Simulation summary

| Formula | Symmetry | System | Theory | Result |
|---|---|---|---|---|
| Ag₃PO₄ | P-3m1 | uniaxial strain ε = +0.5% along [11-20] | DFT-r2SCAN | lowest ω_opt(Γ) (< 0 if imaginary) 32.55 1/cm |
| Ni₄PdPt₃ | I4/mmm | - | PBEsol+SOC | electronic DOS in a window of about ±0.2 eV centered on the Fermi energy 1.668 states/eV per atom; maximum atom-resolved spin moment 0.633 μ_B; magnitude of the largest atomic orbital magnetic moment 0.084 μ_B |
| Ag₂CdZrTe₄ | I-42m | - | PET-OMat-S (machine-learned potential) | lowest ω_opt(Γ) (< 0 if imaginary) 25.11 1/cm |
| VGaF6 | R-3 | - | DFT-HSE06 | lowest ω_opt(Γ) (< 0 if imaginary) 100.5 1/cm |
| Zn6Te5Se | Cm | - | DFT-r2SCAN | atomic volume 27.6 Å3/atom |
| KSrIrH₆ | F-43m | - | DFT (LDA) | modulus of rigidity (Hill average) 22.21 GPa; modulus of elasticity (Hill average) 56.45 GPa; C11 72.12 GPa; C12 25.45 GPa; C44 21.50 GPa |
| La2CoNiO6 | R-3 | - | HISS | maximum atom-resolved spin moment 1.696 μ_B |
| SnAs₃ | Pmm2 | - | PET-MAD-S 1.6 (machine-learned potential) | atomic volume 23.2 Å3/atom |